Computed values

Q: What does ωB97X-D3(BJ) give for the transition state of the gas-phase protolysis Ni(CH2CHCH2)Cp + CH3CH(CH3)OH → Ni(CH3CH(CH3)O)Cp + CH3CHCH2 (S = 0 pathway) (remark: spin-contaminated)?
A: The magnitude of the imaginary vibrational frequency is 1459 cm⁻¹, the Hirshfeld partial charge summed over the first reactant's atoms is 0.04 e and the magnitude of the fragment spin population of reactant 1 is 0.02.